## TiNbCP [P-3m1]
r²SCAN results
mean interband ε2 from 800 to 2500 nm: 41

## BaMgGaAl2 [Imm2]
r²SCAN results
mean interband ε2 from 800 to 2500 nm: 27

## Ti3RhC [Imma]
r²SCAN results
mean interband ε2 from 800 to 2500 nm: 28

## La7GaBi2N2 [I4/mmm]
r²SCAN+rVV10 results
mean interband ε2 from 800 to 2500 nm: 22